Computed values

We ran DFT-r2SCAN on the tin-boron pair (SnGa–BGa) in GaAs (net charge +1 e) and found that its Bader partial charge q on one arsenic atom lying 4.4 Å from the defect center is -0.66 e, its average Bader charge of 4 Ga atoms 5.2 Å from the defect center is 0.66 e and its Bader partial charge q on one gallium atom lying 5.9 Å from the defect center is 0.66 e.